Computed values

Formula  Symmetry  Method  Mixing enthalpy with respect to R-3m BaCu2Ga and R-3m SrCu2Ga [meV atom⁻¹]
Ba2SrCu6Ga3  C2/m  r²SCAN+SOC  3.325